DFT results

Task: estimate the r2SCAN result for CaNiSn2 (P21/m).
Answer: mean imaginary part of the interband dielectric function from 800 to 2500 nm 22

Task: estimate the r2SCAN result for WB2 (R-3m).
Answer: mean imaginary part of the interband dielectric function from 800 to 2500 nm 28

Q: What does r2SCAN give for Sc4Ni3Ga (R-3m)?
A: The mean imaginary part of the interband dielectric function from 800 to 2500 nm is 23.

Task: estimate the r2SCAN result for YbAgAuSi2 (I-4m2).
Answer: mean imaginary part of the interband dielectric function from 800 to 2500 nm 34

Q: What does r2SCAN give for Y3Mg3PtSi2 (P-62m)?
A: The mean imaginary part of the interband dielectric function from 800 to 2500 nm is 24.

Q: What does r2SCAN give for La4O3N (Pm-3m)?
A: The mean imaginary part of the interband dielectric function from 800 to 2500 nm is 2.5.

Task: estimate the r2SCAN result for Th3Ni2B2C3 (I4/mmm).
Answer: mean imaginary part of the interband dielectric function from 800 to 2500 nm 15

Q: What does r2SCAN give for Sr2AgAu6Al (C2/m)?
A: The mean imaginary part of the interband dielectric function from 800 to 2500 nm is 33.

Task: estimate the r2SCAN result for TiCoGa (P-62m).
Answer: mean imaginary part of the interband dielectric function from 800 to 2500 nm 24

Task: estimate the r2SCAN result for La3Pd2Pt2Ge4 (Immm).
Answer: mean imaginary part of the interband dielectric function from 800 to 2500 nm 29

Task: estimate the r2SCAN result for ScNiSn (P-62m).
Answer: mean imaginary part of the interband dielectric function from 800 to 2500 nm 22

Task: estimate the r2SCAN result for BaZnGa3 (I-4m2).
Answer: mean imaginary part of the interband dielectric function from 800 to 2500 nm 24

Q: What does r2SCAN give for Sr2CaPt2 (P4/mbm)?
A: The mean imaginary part of the interband dielectric function from 800 to 2500 nm is 28.

Task: estimate the r2SCAN result for VW3Cr2 (P4/mmm).
Answer: mean imaginary part of the interband dielectric function from 800 to 2500 nm 40

Task: estimate the r2SCAN result for V5MoRu4 (P4/mmm).
Answer: mean imaginary part of the interband dielectric function from 800 to 2500 nm 43

Q: What does r2SCAN give for Au2ZrSn (I4/mmm)?
A: The mean imaginary part of the interband dielectric function from 800 to 2500 nm is 26.

Task: estimate the r2SCAN result for Cu2Au3In (Cmmm).
Answer: mean imaginary part of the interband dielectric function from 800 to 2500 nm 16

Task: estimate the r2SCAN result for MoPd3Pt4 (I4/mmm).
Answer: mean imaginary part of the interband dielectric function from 800 to 2500 nm 85

Task: estimate the r2SCAN result for LiIr5Be6 (Immm).
Answer: mean imaginary part of the interband dielectric function from 800 to 2500 nm 31

Task: estimate the r2SCAN result for MgPtZn2 (Fm-3m).
Answer: mean imaginary part of the interband dielectric function from 800 to 2500 nm 17

Task: estimate the r2SCAN result for Hf2Rh5AlB2 (P4/mbm).
Answer: mean imaginary part of the interband dielectric function from 800 to 2500 nm 22

Task: estimate the r2SCAN result for Zr6IrIn2 (P-62m).
Answer: mean imaginary part of the interband dielectric function from 800 to 2500 nm 32

Q: What does r2SCAN give for Ba3In2Ga2 (C2/m)?
A: The mean imaginary part of the interband dielectric function from 800 to 2500 nm is 22.

Task: estimate the r2SCAN result for Sc2Au4ZnIn (R-3m).
Answer: mean imaginary part of the interband dielectric function from 800 to 2500 nm 34

Q: What does r2SCAN give for La2NiGe (Pnma)?
A: The mean imaginary part of the interband dielectric function from 800 to 2500 nm is 31.

Task: estimate the r2SCAN result for Ta4ZnGa (P4/mcc).
Answer: mean imaginary part of the interband dielectric function from 800 to 2500 nm 29

Task: estimate the r2SCAN result for Ti5Zn2C3 (R-3m).
Answer: mean imaginary part of the interband dielectric function from 800 to 2500 nm 33

Q: What does r2SCAN give for Lu2Os2Si2C (C2/m)?
A: The mean imaginary part of the interband dielectric function from 800 to 2500 nm is 18.

Task: estimate the r2SCAN result for Zr3BBi (Cmcm).
Answer: mean imaginary part of the interband dielectric function from 800 to 2500 nm 22

Task: estimate the r2SCAN result for TaNb3Ru4 (P4/mmm).
Answer: mean imaginary part of the interband dielectric function from 800 to 2500 nm 41

Q: What does r2SCAN give for CeTiGe (I4/mmm)?
A: The mean imaginary part of the interband dielectric function from 800 to 2500 nm is 24.

Q: What does r2SCAN give for BaAu12Al6 (R-3m)?
A: The mean imaginary part of the interband dielectric function from 800 to 2500 nm is 64.